{"compound": "bare W(110) surface", "system": "reaction MoCl5 → MoCl4* + Cl* at a full inhibitor layer of p-toluidine (bound by toluidine → C7H8N* + ½ H2; 2.0 per nm²), 1.48 nm² cell, gas at 10 Pa", "method": "transition-state theory on optB88-vdW//r²SCAN+rVV10", "remark": "not checked against measurements; each molecule is taken to wait as the bound ion; the inhibitors move aside, over an unknown barrier; with estimated vibrations", "log10(k_−1/s⁻¹) for the reverse step at 400 °C": 3.0}